Computed values

gaseous CoS2, name: cobalt disulfide; ωB97M-V//ωB97X-D3(BJ) (remark: a ground state's spin is unsure); positive-ion energy change on relaxing from the neutral's geometry (ion undergoes rearrangement) -2.38 eV; ΔE_relax (anion, neutral geometry → anion geometry) -0.11 eV
gaseous BF3(SMe2), name: (dimethyl sulfide)trifluoroboron; ωB97M-V//ωB97X-D3(BJ); cation total energy change from the neutral's equilibrium geometry to its own (a weakly bound complex of fragments) -1.57 eV
gaseous ZrHF2, name: difluorohydridozirconium; ωB97M-V//ωB97X-D3(BJ); change in cation energy upon geometry optimization from the neutral structure -0.40 eV; ΔE_relax (anion, neutral geometry → anion geometry) -0.04 eV
gaseous SnF4(OMe2), name: (dimethyl ether)tetrafluorotin; ωB97M-V//ωB97X-D3(BJ); cation total energy change from the neutral's equilibrium geometry to its own (a weakly bound complex of fragments) -1.48 eV; anion total energy change from the neutral's equilibrium geometry to its own (a weakly bound complex of fragments) -1.38 eV
gaseous SnCp2, name: bis(cyclopentadienyl)tin; ωB97M-V//ωB97X-D3(BJ); positive-ion energy change on relaxing from the neutral's geometry (ion undergoes rearrangement) -0.66 eV
gaseous ZnMe(vinyl), name: methyl(vinyl)zinc; ωB97M-V//ωB97X-D3(BJ); change in cation energy upon geometry optimization from the neutral structure -0.53 eV
gaseous C6H5Cl, name: chlorobenzene; ωB97M-V//ωB97X-D3(BJ); change in cation energy upon geometry optimization from the neutral structure -0.20 eV
gaseous Ge(allyl)2, name: bis(allyl)germanium; ωB97M-V//ωB97X-D3(BJ); change in cation energy upon geometry optimization from the neutral structure -0.41 eV
gaseous Si(SiH3)2, name: bis(silyl)silicon; ωB97M-V//ωB97X-D3(BJ); change in cation energy upon geometry optimization from the neutral structure -0.73 eV; ΔE_relax (anion, neutral geometry → anion geometry) -0.25 eV
gaseous BMe2Cl, name: chlorodimethylborane; ωB97M-V//ωB97X-D3(BJ); change in cation energy upon geometry optimization from the neutral structure -0.36 eV
gaseous ReO2Cl2, name: dichlorodioxorhenium; ωB97M-V//ωB97X-D3(BJ); change in cation energy upon geometry optimization from the neutral structure -0.51 eV; ΔE_relax (anion, neutral geometry → anion geometry) -0.39 eV
gaseous GeHI2, name: diiodogermyl radical; ωB97M-V//ωB97X-D3(BJ); change in cation energy upon geometry optimization from the neutral structure -0.86 eV; ΔE_relax (anion, neutral geometry → anion geometry) -0.87 eV
gaseous MoO, name: molybdenum monoxide; ωB97M-V//ωB97X-D3(BJ) (remark: a ground state's spin is unsure); change in cation energy upon geometry optimization from the neutral structure -0.12 eV; ΔE_relax (anion, neutral geometry → anion geometry) -0.01 eV
gaseous PdF2, name: palladium difluoride; ωB97M-V//ωB97X-D3(BJ) (remark: a ground state's spin is unsure); change in cation energy upon geometry optimization from the neutral structure -0.22 eV; ΔE_relax (anion, neutral geometry → anion geometry) -0.33 eV
gaseous HfMe, name: methylhafnium; ωB97M-V//ωB97X-D3(BJ) (remark: spin-contaminated); change in cation energy upon geometry optimization from the neutral structure -0.08 eV
gaseous Ta(NtBu)Cl3, name: (tert-butylimido)trichlorotantalum; ωB97M-V//ωB97X-D3(BJ); change in cation energy upon geometry optimization from the neutral structure -0.50 eV; ΔE_relax (anion, neutral geometry → anion geometry) -0.48 eV
gaseous Ta(NtBu)(NH2)3, name: triamido(tert-butylimido)tantalum; ωB97M-V//ωB97X-D3(BJ); change in cation energy upon geometry optimization from the neutral structure -0.76 eV
gaseous HfF4(py), name: tetrafluoro(pyridine)hafnium; ωB97M-V//ωB97X-D3(BJ); cation total energy change from the neutral's equilibrium geometry to its own (a weakly bound complex of fragments) -0.50 eV; ΔE_relax (anion, neutral geometry → anion geometry) -0.54 eV
gaseous Pd(CO)2, name: dicarbonylpalladium; ωB97M-V//ωB97X-D3(BJ); change in cation energy upon geometry optimization from the neutral structure -0.24 eV; ΔE_relax (anion, neutral geometry → anion geometry) -0.12 eV
gaseous tBu, name: tert-butyl radical; ωB97M-V//ωB97X-D3(BJ); change in cation energy upon geometry optimization from the neutral structure -0.40 eV
gaseous ZrF3(OH), name: trifluoro(hydroxo)zirconium; ωB97M-V//ωB97X-D3(BJ); change in cation energy upon geometry optimization from the neutral structure -1.06 eV
gaseous SiBr(OMe), name: bromo(methoxo)silicon; ωB97M-V//ωB97X-D3(BJ); change in cation energy upon geometry optimization from the neutral structure -0.53 eV; ΔE_relax (anion, neutral geometry → anion geometry) -0.35 eV
gaseous SiH(NMe2)3, name: tris(dimethylamino)silane (3DMAS); ωB97M-V//ωB97X-D3(BJ); change in cation energy upon geometry optimization from the neutral structure -0.34 eV
gaseous AlCl(NMe3), name: chloro(trimethylamine)aluminium; ωB97M-V//ωB97X-D3(BJ); change in cation energy upon geometry optimization from the neutral structure -0.49 eV